Simulation summary

Calculations on the Al(CH3CH(CH2)CH3)3Cl surface species on the (Al,Co)-terminated CoAl(110) facet with RPBE//rev-vdW-DF2 (remark: the same calculation in rev-vdW-DF2 missed its lab check) yield a formation energy (against Al(s), CH4(g), HCl(g) and H2(g)) of 9.41 eV.